First-principles data

At the PBE level, the (100) surface of TiNiSi2 (Pmmn, orthorhombic) (film 7.7 angstroms in thickness) (remark: doubtful: it includes the strain energy of another functional's geometry) shows a surface energy per unit area of 1.22 J m⁻².

At the PBEsol level, the (10-10) surface of Sc2YN3 (P-3m1) (5.6 Å film) shows a surface energy per unit area of 3.14 J m⁻².

At the LDA level, the (10-10) surface of 4H-copper (P63/mmc, hexagonal) (film 4.5 angstroms in thickness) (remark: doubtful: it includes the strain energy of another functional's geometry) shows a surface energy per unit area of 1.78 J m⁻². As measured, Cu (Fm-3m) has a mean surface energy of 1.6 J/m² (just below melting point, approximate).

At the PBEsol level, the (010) surface of ordered Hf0.5Ti0.5O2 (P21212, orthorhombic) (film 5.1 angstroms in thickness) shows a surface energy per unit area of 1.18 J m⁻².

At the RPBE level, the (001) surface of rutile VO2 (P42/mnm) (7.1 Å film) (remark: doubtful: it includes the strain energy of another functional's geometry) shows a surface energy per unit area of 1.01 J m⁻².

According to LDA, the (100) surface of ordered In0.5Al0.5N (Pna21, orthorhombic) (film 14.3 angstroms in thickness) (remark: doubtful: it includes the strain energy of another functional's geometry) has a surface energy per unit area of 2.00 J m⁻².

According to PBE, the (0001) surface of corundum-type indium oxide (R-3c, rhombohedral) (film 9.8 angstroms in thickness) has a surface energy per unit area of 1.04 J m⁻².

At the r2SCAN level, the (100) surface of ordered TiSi0.5Ge1.5 (C2, monoclinic) (film 8.7 angstroms in thickness) (remark: doubtful: it includes the strain energy of another functional's geometry) shows a surface energy per unit area of 1.47 J m⁻².

According to revTPSS, the (010) surface of Ga2AlAs3 (Imm2, orthorhombic) (film 18.3 angstroms in thickness) (remark: doubtful: it includes the strain energy of another functional's geometry) has a surface energy per unit area of 0.59 J m⁻².

According to PBEsol, the (11-20) surface of delafossite copper gallium oxide (R-3m, rhombohedral) (film 8.9 angstroms in thickness) has a surface energy per unit area of 1.09 J m⁻².

According to LDA, the (0001) surface of Mo2P2O (R-3m, rhombohedral) (film 18.6 angstroms in thickness) has a surface energy per unit area of 1.08 J m⁻².

At the PBE+D3(BJ) level, the (11-20) surface of Zn3S2Se (P3m1) (7.7 Å film) (remark: doubtful: it includes the strain energy of another functional's geometry) shows a surface energy per unit area of 0.60 J m⁻².

According to PET-OMat-S (machine-learned potential), the (100) surface of Na3HF2 (C2/m) (15.1 Å film) has a surface energy per unit area of 0.54 J m⁻².

According to MACE-MPA-0 (machine-learned potential), the (001) surface of α-cristobalite-like carbon dioxide (P41212, tetragonal) (film 9.9 angstroms in thickness) has a surface energy per unit area of -0.41 J m⁻².

At the PBE level, the (010) surface of SnGe2SeTe2 (Cm, monoclinic) (film 8.5 angstroms in thickness) shows a surface energy per unit area of 0.15 J m⁻².

At the WC level, the (100) surface of Ag3Al4 (C2/m) (17.2 Å film) (remark: doubtful: it includes the strain energy of another functional's geometry) shows a surface energy per unit area of 1.15 J m⁻².